Pb2Bi2Se5 (P-3m1), -1% biaxial strain in the (0001) plane | GFN1-xTB (tight binding) | energy relative to the unstrained cell: 1.373 meV/atom | mean in-plane stress, positive in tension: -0.832 GPa
ordered Sc0.5In0.5N (#12) | optB88-vdW | mean electron effective mass: 0.47 m_e
ordered InSbP0.5As1.5 (#25), +1.12% [010]/[001] shear strain | PBEsol | energy relative to the unstrained cell: 0.099 meV/atom | shear stress: 0.098 GPa
tin monoxide (SnO), two-dimensional crystal, uniaxially strained by +2.4% along a shortest lattice vector | PET-OMAD-S (machine-learned potential) | lowest optical phonon at the zone centre (negative if imaginary): 108.0 cm⁻¹